r2SCAN on HSE06 geometries gives the point defect Si_i in c-Si (charge +1, spin 1/2, about C3v symmetry, nucleus: Si with 4 Si at 2.35 to 2.38 Å, 3.06 Å from the atom with the most spin, mean of 3 alike) (remark: this charge is never the stable one; the isotropic part lacks core polarization) a ²⁹Si Fermi contact term of -16.2 MHz and an anisotropic ²⁹Si hyperfine constant b (A∥ = a + 2b) of -1.58 MHz.
HSE06 hybrid DFT predicts that the B_Si-C_i associate in 4H-SiC (4H polytype, charge 0, spin 1/2, on the hexagonal site of Si, about Cs symmetry, nucleus: Si with 4 C at 1.87 to 1.94 Å, 2.94 Å from the atom with the most spin, mean of 2 alike) (remark: the isotropic part lacks core polarization) has a ²⁹Si Fermi contact term of -85.1 MHz and an anisotropic ²⁹Si hyperfine constant b (A∥ = a + 2b) of -5.62 MHz.
HSE06 hybrid DFT gives the point defect Cr_Si in β-Si3N4 (charge 0, spin 1, about Cs symmetry, nucleus: Si with 4 N at 1.73 to 1.74 Å, 2.98 Å from the atom with the most spin) (remark: the isotropic part lacks core polarization) a ²⁹Si Fermi contact term of -10.2 MHz and an anisotropic ²⁹Si hyperfine constant b (A∥ = a + 2b) of -1.00 MHz.
r2SCAN on HSE06 geometries gives the N_O-H_i associate in sinoite (Si2N2O) (charge +1, spin 1/2, about Cs symmetry, nucleus: Si with 4 N at 1.70 to 1.78 Å, 1.78 Å from the atom with the most spin, mean of 2 alike) (remark: the isotropic part lacks core polarization) a ²⁹Si Fermi contact term of 24.9 MHz and an anisotropic ²⁹Si hyperfine constant b (A∥ = a + 2b) of -0.46 MHz.
HSE06 hybrid DFT predicts that the point defect C_Si in low quartz (SiO2) (charge +1, spin 1/2, about C1 symmetry, nucleus: Si with 4 O at 1.60 to 1.66 Å, 1.66 Å from the atom with the most spin) (remark: the isotropic part lacks core polarization) has a ²⁹Si Fermi contact term of 38.9 MHz and an anisotropic ²⁹Si hyperfine constant b (A∥ = a + 2b) of -0.93 MHz.